Computed values

Formula & Symmetry & System & Functional & Result & experiment \\
\hline
rhombohedral CsRb$_{3}$Au$_{4}$ & R$\bar{3}$m & - & r2SCAN+SOC & r2SCAN gap with the coupling 0.71 eV & - \\
tetragonal Hf$_{2}$ZrAu$_{4}$Sn$_{4}$ & I$\bar{4}$2m & - & r²SCAN & distance to the next valence band 0.43 eV & - \\
Ni3Sb(PO4)4 & Pm & - & r2SCAN+U & volume 11 Å³ per atom & - \\
triclinic C$_{28}$H$_{32}$Br$_{2}$CuN$_{8}$O$_{2}$ & P$\bar{1}$ & - & r2SCAN+rVV10 shifted to the HSE06 gap & refractive index at long wavelengths 1.69; electronic permittivity 2.87; refractive index at 589 nm 1.72; birefringence at long wavelengths 0.074; birefringence at 589 nm 0.081; Abbe number 40 & - \\
Y2MgCu2 & Immm & - & r²SCAN & interband ε2 (0.5 eV) 50; interband ε2 (0.75 eV) 39; interband ε2 (1 eV) 36; interband ε2 (1.25 eV) 27; interband ε2 (1.5 eV) 22; interband ε2 (2 eV) 12 & - \\
cubic Te & Pm$\bar{3}$m & - & r2SCAN+rVV10 & bulk modulus 57 GPa & Te (P3121): bulk modulus 23 GPa (measurement temperature between 1 and 300 K) \\
Y2Rh2In & C2/c & - & r²SCAN & states at the Fermi level per eV per atom of its element (Y 4d) 0.58; states at the Fermi level per eV per atom of its element (Rh 4d) 0.48; states at the Fermi level per eV per atom of its element (In 5s) 0.051; states at the Fermi level per eV per atom of its element (In 5p) 0.52 & - \\
BaSrGe3 & Cmmm & - & r²SCAN & interband ε2 (0.5 eV) 6.3; interband ε2 (0.75 eV) 7.0; interband ε2 (1 eV) 13; interband ε2 (1.25 eV) 15; interband ε2 (1.5 eV) 13; interband ε2 (2 eV) 11 & - \\
orthorhombic NiPt$_{3}$Ge & Pnma & - & r²SCAN & field gradient Vzz (Ni) 6.43 ×10²¹ V/m²; field gradient's asymmetry (Ni) 0.45; quadrupole coupling size (Ni) 25.2 MHz; highest NQR line (Ni) 13.0 MHz; field gradient Vzz (Ge) 7.56 ×10²¹ V/m²; field gradient's asymmetry (Ge) 0.10 & - \\
Y4AgIn3 & P4/mmm & - & r²SCAN & states at the Fermi level per eV per atom of its element (Y 4d) 0.89; states at the Fermi level per eV per atom of its element (Ag 4d) 0.094; states at the Fermi level per eV per atom of its element (In 5s) 0.030; states at the Fermi level per eV per atom of its element (In 5p) 0.24 & - \\
trigonal LiCeZnAs$_{2}$ & P3m1 & - & r²SCAN & field gradient Vzz (Li) 0.021 ×10²¹ V/m²; field gradient's asymmetry (Li) 0.00; quadrupole coupling size (Li) 0.020 MHz; highest NQR line (Li) 0.010 MHz; field gradient Vzz (Zn) -2.01 ×10²¹ V/m²; field gradient's asymmetry (Zn) 0.00 & - \\
HfTiRh & I4mm & - & r²SCAN & mean interband ε2 from 800 to 2500 nm 41 & - \\
K2CaMgP2 & Ibam & - & r2SCAN+rVV10 & mean Bader charge (K) 0.75 e; mean Bader charge (Ca) 1.35 e; mean Bader charge (Mg) 1.58 e; mean Bader charge (P) -2.22 e & - \\
MgRh7 & Fm-3m & - & r²SCAN & interband ε2 (0.5 eV) 209; interband ε2 (0.75 eV) 91; interband ε2 (1 eV) 63; interband ε2 (1.25 eV) 53; interband ε2 (1.5 eV) 39; interband ε2 (2 eV) 20 & - \\
Na5TcO6 & C2/m & - & r²SCAN & distance to the next valence band 0.00 eV & - \\
monoclinic Mo$_{2}$OF$_{8}$ & C2/m & - & r2SCAN+U+rVV10 & site moments (Mo) 0.56 μB; site moments (O) -0.24 μB & - \\
hexagonal Ca$_{2}$Y$_{3}$Si$_{3}$O$_{13}$ & P6$_{3}$/m & - & r²SCAN & electron density of states mass 4.2 m_e; effective density of conduction states at 300 K 2.2e+20 per cm³; distance to the next conduction band of its spin 0.42 eV; hole mass 6.7 m_e; hole density of states mass 6.3 m_e; effective density of valence states at 300 K 4e+20 per cm³ & - \\
hexagonal LiAgC$_{2}$ & P$\bar{6}$m2 & - & r²SCAN & electron mass (in the ab plane) 0.41 m_e; electron mass (along c) 0.26 m_e & - \\
tetragonal BaAgSeF & P4/nmm & - & r²SCAN & electron mass (in the ab plane) 0.33 m_e; electron mass (along c) 0.45 m_e & - \\
trigonal Zr$_{10}$GeSb$_{6}$ & P$\bar{3}$1m & Mössbauer signal from 121Sb nuclei & r²SCAN & isomer shift against InSb (Sb) 1.99 mm/s; quadrupole coupling (Sb) -3.66 mm/s; field gradient Vzz (Sb) 8.35 ×10²¹ V/m²; field gradient's asymmetry (Sb) 0.80 & - \\
orthorhombic Pd$_{8}$CuSi$_{2}$ & Immm & - & r²SCAN & interband ε2 (0.5 eV) 96; interband ε2 (0.75 eV) 57; interband ε2 (1 eV) 41; interband ε2 (1.25 eV) 35; interband ε2 (1.5 eV) 30; interband ε2 (2 eV) 19 & - \\
Mg3HfZr12 & P4/mmm & - & r²SCAN & nearest neighbours (Zr–Zr) 3.13 Å; nearest neighbours (Mg–Zr) 3.16 Å; nearest neighbours (Hf–Zr) 3.17 Å & - \\
tetragonal Fe$_{4}$Pt & I4/m & - & r²SCAN & energy of formation -0.2 eV per atom & - \\
HfPdPt & P-3m1 & - & r²SCAN & states at Fermi level with spin-orbit coupling 0.50 per eV per atom & - \\